1. Ge6TeS5, sheet: SevenNet-0 (machine-learned potential) formation energy -0.2 eV/atom
2. HgZnSeSO8 (Pm): PW91 formation energy -1.0 eV/atom
3. Ga3AsSb2 (I-4m2, No. 119), neutral Li at an interstitial site, 30-atom cell: r²SCAN largest shift of a host atom 0.116 Å
4. PbSnO2 (Pmma), sheet, 1 layer: vdW-DF-cx ionization energy 4.4 eV
5. Hf2Zr2CN3 (R3m), O substituting for N (next to 3 Hf and 3 Zr), 1 in 12: GGA-PBE density of states within about 0.4 eV of the Fermi level 0.283 states/eV per atom
6. AgCuO (Cmme), neutral Cu-on-Ag antisite, 24-atom cell: HSE calculated widest gap near the Fermi level 1.505 eV, calculated gap between filled and empty levels 1.505 eV
7. MnP-type ZrTe (Pnma), (001) surface, 3.5 Å film: GGA-PBEsol density of states within about 0.2 eV of the Fermi level 1.809 states/eV per atom
8. Ru-Ir compound RuIr (P-6m2, No. 187), Fe dopant on a Ru site, 12.5% Fe: GGA-PBEsol lattice constant a 2.703 Å, lattice constant c 4.295 Å, mean distance from the doped site to its 12 nearest neighbours 2.671 Å, change in volume per atom -0.890 %